{"compound": "AlB2-type magnesium diboride", "space_group": "P6/mmm, no. 191", "method": "revPBE", "N(E) within ~0.2 eV of EF [states/eV per atom]": 0.236, "Fermi-surface average of vF [10⁵ m/s]": 8.310}
{"compound": "Mg2PI", "space_group": "P3m1, no. 156", "method": "GGA-PBEsol", "cell volume per atom [Å3/atom]": 30}
{"compound": "Re2O4Cl5", "space_group": "P1, no. 1", "system": "+0.75% isotropic strain within the (001) plane", "method": "rev-vdW-DF2", "remark": "doubtful: the cell isn't fully relaxed", "hole effective mass mh* harmonically averaged over directions [m_0]": 6.240, "maximum spin magnetic moment on a single atom [Bohr magnetons]": 0.708, "elastic strain energy [meV/atom]": -0.026, "average in-plane stress (tensile positive) [GPa]": 0.135}
{"compound": "zinc metagermanate (ZnGeO3)", "space_group": "Pnma, no. 62", "method": "r²SCAN", "cell volume per atom [Å3/atom]": 9}
{"compound": "Sn3SeTe2", "space_group": "P-3m1, no. 164", "system": "-2.25% isotropic strain within the (0001) plane", "method": "GGA-PBEsol", "lowest optical phonon frequency at Γ (imaginary shown as negative) [cm⁻¹]": 28.39}
{"compound": "Zr5Al2C3", "space_group": "R-3m, no. 166", "system": "uniaxial [0001] strain of -1.6%", "method": "PET-OMAD-S (machine-learned potential)", "cell volume per atom [Å3/atom]": 16}
{"compound": "Zn2AsI", "space_group": "R3m, no. 160", "method": "GGA-PBEsol", "isotropic shear modulus μ (Hill approximation) [GPa]": 13.10, "Young's modulus E in the Hill approximation [GPa]": 34.37, "single-crystal elastic constant C11 [GPa]": 88.53, "single-crystal elastic constant C12 [GPa]": 36.82, "single-crystal elastic constant C13 [GPa]": 9.39}
{"compound": "tetragonal perovskite barium titanate", "method": "GGA-PBE", "remark": "doubtful: it includes the strain energy of another functional's geometry", "energy relative to the R3m phase [meV/atom]": 2.56}